At the GGA-PBE level, Al₃PN₂ (space group Cmc2₁) (uniaxially strained by -4.5% along [001]) shows a computed band gap of 2.05 eV.